Calculated properties

| Formula | Space group | Functional | Superconducting critical temperature Tc (isotropic Migdal–Eliashberg, r2SCAN) [K] | expt. |
|---|---|---|---|---|
| Ti4WC5 | R-3m | isotropic Eliashberg theory in r2SCAN | 3.5 | - |
| rocksalt YS | - | isotropic Eliashberg theory in r2SCAN | 4.4 | superconducting temperature 2.8 K (single crystal, specific heat jump) |